## Ru4Ag2Cu5Ni in Cm
PBEsol results
volume: 13 Å³/atom

## tetragonal Nb4FeP in No. 124, neutral Nb_Fe, 24-atom cell
r2SCAN results
mean outward shift of the defect site's first shell of neighbours: 0.106 Å
largest shift of a host atom: 0.128 Å

## rhombohedral Mg2NiCu3 in No. 166
r2SCAN results
density of states within about 0.4 eV of the Fermi level: 0.387 states/eV per atom

## hexagonal FeCoSi in No. 189
PBEsol+DMFT results
largest lasting moment of a d shell in the paramagnet: 1.555 μB
largest instantaneous moment of a d shell: 2.151 μB
mass enhancement of the quasiparticles: 3.009

## monoclinic InGaAlN3 in No. 9, Hg_In, 1 in 6
HSE06 results
remark: doubtful
theoretical gap between filled and empty levels: 0.802 eV

## tavorite-type LiPVO4F
HSE06 results
remark: doubtful: differences from other cells or methods may come from unequal k-meshes, smearings or other settings
largest spin moment on one atom: 1.667 μB

## monoclinic PbAl2TiO6 in No. 15, (001) surface plane, 5.5 Å film
r2SCAN results
surface energy: 0.8 J/m2

## tetragonal Y2Pd2In in No. 127, (100) surface plane, 15.3 Å film
LDA results
remark: doubtful: it includes the strain energy of another functional's geometry
surface energy: 1.6 J/m2